bare β-Si₃N₄ (0001) surface, surface N atom (bonded to 2 Si, and to Si of the adsorbate; 0.1 Å below the adsorbate-free surface's top heavy atom) beside reacted SiCl4 (split into Cl3Si (on N and Si) and Cl (on Si)), adsorbed at an areal density of 0.67/nm² by r2SCAN on r2SCAN+rVV10 geometries (remark: the surface is metastable, as it has a lower form; other products may be lower) => ground-state Bader charge of N -2.27 e, Bader charge on core-ionised N, counting the hole's positive charge -1.71 e